[DFT (r2SCAN)] SrTiGe2O7 (space group C2): 11 component of the elastic stiffness tensor in Voigt notation = 249 GPa, 12 component of the elastic stiffness tensor in Voigt notation = 74.3 GPa, 13 component of the elastic stiffness tensor in Voigt notation = 100 GPa, 22 component of the elastic stiffness tensor in Voigt notation = 145 GPa, 23 component of the elastic stiffness tensor in Voigt notation = 100 GPa, 33 component of the elastic stiffness tensor in Voigt notation = 210 GPa
[r2SCAN+rVV10] BaBi2Sn6 (space group C2/m): 11 component of the elastic stiffness tensor in Voigt notation = 61.5 GPa, 12 component of the elastic stiffness tensor in Voigt notation = 25.2 GPa, 13 component of the elastic stiffness tensor in Voigt notation = 15.8 GPa, 22 component of the elastic stiffness tensor in Voigt notation = 71.6 GPa, 23 component of the elastic stiffness tensor in Voigt notation = 25.2 GPa, 33 component of the elastic stiffness tensor in Voigt notation = 54.5 GPa
[DFT (r2SCAN)] PbPdSm (space group P-62m): 11 component of the elastic stiffness tensor in Voigt notation = 140 GPa, 12 component of the elastic stiffness tensor in Voigt notation = 56.0 GPa, 13 component of the elastic stiffness tensor in Voigt notation = 78.6 GPa, 33 component of the elastic stiffness tensor in Voigt notation = 104 GPa, 44 component of the elastic stiffness tensor in Voigt notation = 45.6 GPa
[DFT (r2SCAN)] La3ZnAl2 (space group P4/mmm): 11 component of the elastic stiffness tensor in Voigt notation = 69.7 GPa, 12 component of the elastic stiffness tensor in Voigt notation = 35.0 GPa, 13 component of the elastic stiffness tensor in Voigt notation = 41.4 GPa, 33 component of the elastic stiffness tensor in Voigt notation = 68.3 GPa, 44 component of the elastic stiffness tensor in Voigt notation = 42.2 GPa, 66 component of the elastic stiffness tensor in Voigt notation = 42.5 GPa
[DFT (r2SCAN)] CuInSiS4 (space group I-4): 11 component of the elastic stiffness tensor in Voigt notation = 68.9 GPa, 12 component of the elastic stiffness tensor in Voigt notation = 27.0 GPa, 13 component of the elastic stiffness tensor in Voigt notation = 42.2 GPa, 33 component of the elastic stiffness tensor in Voigt notation = 68.0 GPa, 44 component of the elastic stiffness tensor in Voigt notation = 36.6 GPa, 66 component of the elastic stiffness tensor in Voigt notation = 26.2 GPa
[DFT (r2SCAN)] gallium selenate (space group R-3): 11 component of the elastic stiffness tensor in Voigt notation = 105 GPa, 12 component of the elastic stiffness tensor in Voigt notation = 27.6 GPa, 13 component of the elastic stiffness tensor in Voigt notation = 41.6 GPa, 33 component of the elastic stiffness tensor in Voigt notation = 90.6 GPa, 44 component of the elastic stiffness tensor in Voigt notation = 35.2 GPa, 14 component of the elastic stiffness tensor in Voigt notation = -2.7 GPa
[r2SCAN+rVV10] ordered TiTe1.5Se0.5 (space group P-3m1): 11 component of the elastic stiffness tensor in Voigt notation = 86.6 GPa, 12 component of the elastic stiffness tensor in Voigt notation = 21.5 GPa, 13 component of the elastic stiffness tensor in Voigt notation = 14.4 GPa, 33 component of the elastic stiffness tensor in Voigt notation = 30.0 GPa, 44 component of the elastic stiffness tensor in Voigt notation = 13.7 GPa, 14 component of the elastic stiffness tensor in Voigt notation = -4.6 GPa
[DFT (r2SCAN)] AlNbPt6 (space group P4/mmm): 11 component of the elastic stiffness tensor in Voigt notation = 357 GPa, 12 component of the elastic stiffness tensor in Voigt notation = 209 GPa, 13 component of the elastic stiffness tensor in Voigt notation = 205 GPa, 33 component of the elastic stiffness tensor in Voigt notation = 354 GPa, 44 component of the elastic stiffness tensor in Voigt notation = 124 GPa, 66 component of the elastic stiffness tensor in Voigt notation = 127 GPa